DFT results

Hf3SnS8 (P2/m) by LDA => computed minimum direct band gap 0.936 eV
InGaSe2, free-standing 2D crystal by HSEsol => computed minimum direct band gap 2.191 eV